crystal & symmetry & case & functional & result \\
\hline
Li2B4O7 & C2 & - & DFT-r2SCAN & bulk modulus B_0 54 GPa \\
silver cobalt fluoride Ag3CoF6 & C2/m & - & r2SCAN+U & formation energy per atom -1.51 eV/atom \\
UIr2Be2 intermetallic & I4/mmm & - & the learned potential PET-OMATPES, at its own relaxed structure and not DFT's & MLFF-relaxed volume 15.13 A^3/atom; ΔE_f (MLIP-only relaxation) -0.509 eV/atom; energy above the convex hull after relaxation with a machine-learned potential alone 161 meV per atom \\
Na2Pb4V2O9 & C2 & - & r2SCAN+U & formation energy per atom -1.75 eV/atom \\
lanthanum platinum silicide La2PtSi2 & Cmcm & - & DFT-r2SCAN & volume per atom 23.9 A^3/atom \\
Nb(BF4)F4 & Pmmn & - & DFT-r2SCAN & volume per atom 13.6 A^3/atom \\
Cr2AlSi3 & C2 & no spin & DFT-r2SCAN & volumetric mass density 4.94 g/cc; cohesive energy 4.27 eV/atom; DOS at E_F 0.94 per eV per atom \\
manganese nickel carbide MnNi3C & Pm-3m & - & DFT-PBE & formation energy per atom 0.08 eV/atom \\